Calculated properties

At the r2SCAN level, a (101)-oriented tetragonal ScHf$_{4}$Rh$_{5}$ surface [P4/mmm, tetragonal] (9.5 Å film) shows a mean distance to the closest neighbouring atom of 2.651 angstrom, a distance between the top and bottom atomic planes of the slab of 8.716 angstrom and a minimum distance between any two atoms of 2.584 angstrom.
At the PBEsol level, a (001)-cut slab of InVO$_{4}$ (indium orthovanadate) (about 7 Å thick, with Se for the outermost O) shows a mean distance to the closest neighbouring atom of 1.994 angstrom, an out-of-plane distance between the outermost atoms of 8.399 angstrom and a first-neighbor distance from a substitutional site to the film's host atoms of 2.441 angstrom.
According to r2SCAN, a (010)-oriented monoclinic SrYCuS$_{3}$ surface [P2$_{1}$/m, monoclinic] (3.9 Å film) has a mean distance to the closest neighbouring atom of 2.471 angstrom, a distance between the top and bottom atomic planes of the slab of 3.219 angstrom and a minimum distance between any two atoms of 2.247 angstrom.
At the r2SCAN level, a (110)-oriented cubic MgNi$_{2}$Al surface [Fm-3m, cubic] (6.2 Å film) shows a mean distance to the closest neighbouring atom of 2.463 angstrom, a distance between the top and bottom atomic planes of the slab of 4.802 angstrom and a minimum distance between any two atoms of 2.380 angstrom.